Q: What does ωB97M-V/SMD//B3LYP-D4 give for the second transition state in the aqueous cleavage of the Si-P bond of SiH2(OH)-PH2 (a cluster model of phosphorus-doped silicon) by HF (3 further explicit waters, etchant at 1 mol/L, associative path; at this point: Si-P breaks and H transfer)?
A: The Si-P Wiberg bond order (bond to the leaving group) is 0.60, the intrinsic atomic orbital charge on the central Si is 1.22 e and the intrinsic atomic orbital charge on the leaving P is -0.15 e.